Calculated properties

Within HSE06, the N(O)–Nb(Zr) pair in monoclinic ZrO2 (#14) (charge +1, spin 1/2, on the O site with 3 Zr at a mean 2.09 Å, about C1 symmetry, nucleus: O with 1 Nb at 1.91 Å and 2 Zr at 2.18 to 2.26 Å, 2.66 Å from the atom with the most spin) (remark: this charge is never the stable one) is found to have a principal ¹⁷O hyperfine value (smallest in size) of -3.69 MHz, a principal ¹⁷O hyperfine value (middle in size) of -4.49 MHz, a principal ¹⁷O hyperfine value (largest in size) of -37.2 MHz and a core-polarization part of the isotropic ¹⁷O hyperfine coupling of 9.39 MHz.
thermal ALD of TiSi2 on Si/Ti-terminated C54-TiSi2(131) (axes a < b < c) from TiCpCl3, then SiH3N(CH3)2 (doses: 10 Pa for 2 s then 100 Pa for 10 s, with 5 s purges) was studied in a mean-field microkinetic model on rev-vdW-DF2 (worse than guessing on published processes) (remark: this model missed its lab check; the model has no sink for the precursor's carbon, so any that stays limits growth; saturation is unsure, as dense layers rebuild the surface; no growth of TiSi2, with solid SiC favoured; that may be false, as this functional puts deposition too far uphill), where its net Si growth per cycle (100 °C) equals 0.00 atoms/nm², its net Ti growth per cycle (100 °C) equals 0.00 atoms/nm², its net Si growth per cycle (300 °C) equals 0.00 atoms/nm², its net Ti growth per cycle (300 °C) equals 0.00 atoms/nm², its net Si growth per cycle (400 °C) equals 0.00 atoms/nm² and its net Ti growth per cycle (400 °C) equals 0.00 atoms/nm².